Simulation summary

At the PET-OMAD-S (machine-learned potential) level, W2Ru (I4/mmm) shows an E_f of 0.23 eV per atom.